First-principles data

* Ag$_6$In$_2$SnSb (P$\bar{6}$m2, #187): SevenNet-0 (machine-learned potential) (remark: without LO-TO splitting) highest Γ-point phonon frequency 151 cm-1
* Cd$_3$BaO$_4$ (Cmmm, #65): v2-sregTM D(E) averaged from about 0.2 eV below to about 0.2 eV above E$_F$ 0.122 states/eV per atom
* Ti$_3$NbRu$_3$Co (P4mm, #99): MACE-MPA-0 (machine-learned potential) formation energy from the elements -0.6 eV/atom
* YbScRh2Te2 (P-4m2), -0.5% biaxial strain in the (001) plane: PET-OMat-S (machine-learned potential) volume 22 Å3/atom
* NaAgTlAlS$_4$ (I$\bar{4}$, #82): LMBJ calculated min. direct gap 2.162 eV
* BeZn$_2$SeTe$_2$ (P3m1, #156): DFT (PBEsol) a-axis lattice constant 4.086 Å, lattice parameter c 9.999 Å, calculated density 5.443 g/cm³, mean nearest-neighbor separation 2.422 Å
* MoRu$_2$Ni (P4/mmm, #123): MS2 D(E) averaged from about 0.2 eV below to about 0.2 eV above E$_F$ 0.561 states/eV per atom, Fermi velocity averaged over the Fermi surface 5.154 10⁵ m/s
* Pt$_4$AgPdSi$_2$ (Cm, #8): HSE06 hybrid DFT calculated E$_{gap}$ 0.0 eV
* Sc$_5$P$_4$S (I4/mmm, #139), at 3 GPa: PET-OMAD-S (machine-learned potential) volume 17 Å3/atom
* Ti$_8$C$_2$N$_3$ (C2/m, #12): v2-sregTM calculated E$_{gap}$ 0.0 eV
* BaSc2FeO6 (R-3): LAK highest spin moment of any atom 1.908 Bohr magnetons
* Ni$_6$Ga$_2$In (C2/m, #12), on the lattice of Ni6Ga2Al: HSE06 hybrid DFT calculated E$_{gap}$ 0.0 eV
* MnAl (Pm-3m), +1.5% uniaxial strain along [111]: PBEsol+DMFT largest persistent d-electron local moment in the paramagnet 1.984 Bohr magnetons, largest equal-time local magnetic moment of any d shell 2.586 Bohr magnetons, mass enhancement factor 4.366
* InAlO$_3$ (R3c, #161), -1.5% biaxial strain in the (0001) plane, other dimensions held: rev-vdW-DF2 m$_e$* 0.31 m₀
* Mg$_3$Cd$_4$Se$_7$ (R3m, #160), on the lattice of Mg3Zn4Se7: r2SCAN meta-GGA m$_e$* 0.18 m₀
* GdAgOS (P4/nmm): r2SCAN meta-GGA lowest zone-centre optic mode frequency (negative when imaginary) 18.59 cm-1
* pyrite-type PtP$_2$ (Pa$\bar{3}$, #205): PET-OMat-S (machine-learned potential) formation energy from the elements -0.7 eV/atom
* Ni$_2$CoCuSn$_4$ (P$\bar{3}$m1, #164): SCAN+rVV10 (remark: doubtful: it includes the strain energy of another functional's geometry) formation energy from the elements -0.1 eV/atom
* BaPtGe$_2$ (R$\bar{3}$m, #166): DFT-LDA (remark: doubtful: it includes the strain energy of another functional's geometry) formation energy from the elements -0.7 eV/atom
* HgF (I4/mmm, #139), at 1 GPa: HSE06+D3 calculated min. direct gap 3.620 eV
* Pt$_3$Rh$_2$Al (Cmmm, #65), on the lattice of Pt3Cu2Al: HISS D(E) averaged from about 0.4 eV below to about 0.4 eV above E$_F$ 0.719 states/eV per atom
* Ge2Sn2STe3 (P4/mmm): DFT (PBEsol) volume 27 Å3/atom
* cubic ReO$_3$: rSCAN D(E) averaged from about 0.4 eV below to about 0.4 eV above E$_F$ 0.219 states/eV per atom
* LiFe$_2$B$_2$ (I4/mmm, #139), on the lattice of MgFe2B2: HSE06 hybrid DFT calculated E$_{gap}$ 0.0 eV
* BaNi$_3$ (R$\bar{3}$m, #166), +1.5% biaxial strain in the (0001) plane: DFT (PBEsol) volume 19 Å3/atom
* CuAl2-type FeGe$_2$, +1.5% uniaxial strain along [001]: DFT (PBEsol) volume 14 Å3/atom
* LuMn2Si2 (I4/mmm): vdW-DF2 (remark: doubtful: it includes the strain energy of another functional's geometry) formation energy from the elements -0.4 eV/atom
* TaRu (Cmcm, #63): HSE06 hybrid DFT D(E) averaged from about 0.2 eV below to about 0.2 eV above E$_F$ 0.476 states/eV per atom, Fermi velocity averaged over the Fermi surface 4.823 10⁵ m/s
* SrMnSn (P4/nmm, #129), at 2 GPa: AM05 net spin moment 0.0 μ_B/atom
* IrCo$_2$NiAl$_4$ (R$\bar{3}$m, #166): MS-B86bl D(E) averaged from about 0.2 eV below to about 0.2 eV above E$_F$ 0.234 states/eV per atom, spin polarization near E$_F$ 32.33 %, highest spin moment of any atom 0.863 Bohr magnetons
* Nb3Mn2Ag (P4/mmm): PET-OMat-S (machine-learned potential) (remark: without LO-TO splitting) highest Γ-point phonon frequency 262 cm-1
* Sc$_4$NiIn$_3$ (P4/mmm, #123), spins alternating (110) planes: DFT (PBEsol) D(E) averaged from about 0.4 eV below to about 0.4 eV above E$_F$ 0.776 states/eV per atom, highest spin moment of any atom 0.000 Bohr magnetons, energy with respect to the ferromagnetically initialized state 1.17 meV per Ni atom